Calculations on a (001)-oriented orthorhombic Sn4Pt surface in Ccce, no. 68 (terminated by 2 Sn, with Pt beneath) with DFT-r2SCAN yield a surface energy of 0.65 J/m2.
With DFT-r2SCAN, we obtain for the random-alloy phase of (Lu0.65Sc0.35)2Si2O7 in C2/m, no. 12 a formation energy of -3.47 eV/atom.
Calculations on C on O's site in CrVO4-type InPO4 in Cmcm (site 8f at 0 0.25 0.06, in the growth that favours it most) with r2SCAN with HSE06 band edges yield a formation energy with Fermi level at valence band top (charge +2) of -0.28 eV, a formation energy with Fermi level at valence band top (charge +1) of 1.35 eV, a formation energy with Fermi level at valence band top (charge -1) of 7.71 eV and a formation energy with Fermi level at valence band top (charge -2) of 11.83 eV.
With r2SCAN with HSE06 band edges, we obtain for a Ge vacancy in monoclinic Ga2SrGe2O8 in P21/c, no. 14 (4e site (0.44, 0.7, 0.06)) (remark: further charges may be stable) a zero phonon line (hole capture at charge -2) of 3.05 eV, a relaxation energy (hole capture at charge -2) of 0.95 eV, a mean phonon energy (hole capture at charge -2) of 58 meV, a lower bound on the Huang Rhys factor (hole capture at charge -2) of 16.4, a classical barrier to nonradiative capture (hole capture at charge -2) of 1.16 eV and an emission peak if radiative (hole capture at charge -2) of 2.10 eV.
With DFT-r2SCAN, we obtain for a (011)-oriented monoclinic In2BaO4 surface in P21/c, no. 14 (terminated by O (out of BaIn2O2), with BaIn2O (out of BaIn2O2) and 2 O beneath, from the bulk band edges) an electron affinity of 3.46 eV.
With r2SCAN+rVV10, we obtain for the (100) surface of Ca5Sn2As6 in Pbam (ending in half a plane of Ca over As, from the bulk band edges) an electron affinity of 2.71 eV.
With DFT-r2SCAN, we obtain for the random-alloy phase of TiHfCuSn (75% Ti) in P63mc, no. 186 a mean sizes of spin moments in atomic spheres (Ti) of 0.36 μB.
With DFT-HSE06, we obtain for a Cu vacancy in monoclinic HgCu2GeTe2Se2 in C2, no. 5 a transition level above valence band (0/-1) of 0.06 eV and a transition level below conduction band (0/-1) of 0.36 eV.